DFT results

Crystal; System; Theory; Result
gaseous PtBr⁺; triplet, cation of: platinum monobromide; ωB97X-D3(BJ); Pt-Br distance 2.266 Å
gaseous PtBr2(CO)⁺; doublet, cation of: dibromo(carbonyl)platinum; ωB97X-D3(BJ); "Pt-Br distance (center to ligand) 2.313 Å; Pt-C distance 1.834 Å; Br-Pt-Br angle 169 degrees; smallest Br-Pt-C angle 95 degrees; largest Br-Pt-C angle 96 degrees"